Calculated properties

Compound  Case  Method  Remark  Lowest segregation energy, referenced to an interstitial site in bulk Ru (negative values favour segregation) [eV]
B at the coincidence boundary between Ru (0001) and TiN (001)  one solute atom per 1.01 nm², matched at 16:11 surface cells, rotated by 4.3°, TiN strained by 3.1% and -0.2%  RPBE  not checked against measurements; an idealized interface, with no sites tried inside the TiN  -1.49